Within r2SCAN+rVV10, a Se vacancy with added 2 F near the interface of amorphous HfO2 on monolayer WSe2 (1.6 Å inside the WSe₂ monolayer, measured from interface 1) (remark: one site in one model; the same calculation in HSE06 missed its lab check) is found to have a transition level above valence band of monolayer WSe2 (0/-1) of 0.91 eV and a transition level above valence band of monolayer WSe2 (-1/-2) of 1.39 eV.